Computed values

[a learned potential] Al₂Ga₂Na (I4/mmm), pair: Al Ga: lowest two-atom swap energy from a machine-learned potential = 0.28 eV, energy above this structure of the most favorable alternative small-cell ordering from a machine-learned interatomic potential = 50 meV atom⁻¹
[a learned potential] AlH₆Na₂Rb (R3m), pair: Na Rb: lowest two-atom swap energy from a machine-learned potential = -0.15 eV, energy above this structure of the most favorable alternative small-cell ordering from a machine-learned interatomic potential = -17 meV atom⁻¹